Computed values

DFT (PBEsol) run on marcasite-type FeSe2 (space group Pnnm), -1.2% biaxial strain in the (100) plane finished: d_max from Fe to its first coordination shell = 2.332 Å, strain component in the direction normal to (100) = 0.795 %